Computed values

| Formula | Space group | System | Method | Remark | Result |
|---|---|---|---|---|---|
| monoclinic Ag₃Au₂Mg₂ | C2/m, no. 12 | - | PBEsol | - | ΔH_f -0.31 eV per atom |
| cubic AgCl₆PdTl₂ | Fm-3m, no. 225 | - | r2SCAN+SOC | - | near-Fermi-level density of states (DOS, window half-width ≈ 0.4 eV) 0.254 states/eV per atom |
| monoclinic Ge₄LaRh₂Y | C2/m, no. 12 | - | r2SCAN | - | near-Fermi-level density of states (DOS, window half-width ≈ 0.4 eV) 0.393 states/eV per atom |
| tetragonal Ba₂GaNbO₆ | P4/mmm, no. 123 | - | LC-ωPBE | - | calculated width of the largest electronic gap close to E_F 7.074 eV; calculated highest occupied to lowest unoccupied eigenvalue gap 7.074 eV |
| rhombohedral Ge₄Ru₃W | R3, no. 146 | neutral missing W atom, 32-atom cell | PBEsol | - | near-Fermi-level density of states (DOS, window half-width ≈ 0.4 eV) 0.562 states/eV per atom |
| BaMn2PAs | I4mm | (100) surface, 3.8 Å film | HSE06 | - | near-Fermi-level density of states (DOS, window half-width ≈ 0.2 eV) 0.337 states/eV per atom; near-E_F spin polarization 72.09 %; largest local magnetic moment (spin contribution) 3.842 μB |
| monoclinic Cu₂GaY₂ (100) surface | C2/c, no. 15 | 9.1 Å film | r2SCAN | - | surface energy σ 1.22 J/m2 |
| trigonal AgF₆RbSi | P312, no. 149 | neutral F interstitial, 27-atom cell, from the pure elements | HSE06 | doubtful: it includes the strain energy of another functional's geometry | energy of formation -0.72 eV |
| trigonal Pb₆Se₅Te | P-3m1, no. 164 | - | revTPSS | - | calculated width of the largest electronic gap close to E_F 0.498 eV; calculated highest occupied to lowest unoccupied eigenvalue gap 0.498 eV |
| monoclinic Ca₅O₆Zn | C2/m, no. 12 | Bi substitutional on Zn, 1 in 4 | PET-OMat-S (machine-learned potential) | - | substitution energy 1.21 eV |
| YClBr2 | C2/m | - | optPBE-vdW | - | orientationally averaged effective hole mass (harmonic average) 1.465 m_0 |
| tetragonal AuTiZr₂ | P4/mmm, no. 123 | neutral Zr-on-Ti antisite, 32-atom cell, from the pure elements | SG4 | doubtful: it includes the strain energy of another functional's geometry | energy of formation -0.12 eV |
| hexagonal Al₃Nb₂Rh (10-10) surface | P6₃/mmc, no. 194 | 9.0 Å film | r2SCAN | - | workfunction 3.92 eV |
| orthorhombic Br₃CaCs (100) surface | Cmcm, no. 63 | 8.6 Å film | r2SCAN | - | surface energy σ 0.32 J/m2 |
| hexagonal AlAu₅ | P-62m, no. 189 | neutral H interstitial, 36-atom cell, Au-rich | r2SCAN | doubtful: it includes the strain energy of another functional's geometry | energy of formation 1.06 eV |
| monoclinic GeLaO₅Sc | C2/c, no. 15 | Ba substitutional on La, 1 in 4 | DD-r2SCANH | doubtful | calculated width of the largest electronic gap close to E_F 4.068 eV |